Calculated properties

According to r2SCAN meta-GGA, Rh₄La₂LiAs₃ [P4̄m2, #115] has a reflectance trough wavelength of 550 nm and a reflectance at the dip of 45 %.
At the r2SCAN meta-GGA level, ScFe4Ga8 [I4/mmm] shows an average Bader charge of Sc of 1.52 e, an average Bader charge of Fe of -0.13 e and an average Bader charge of Ga of -0.13 e.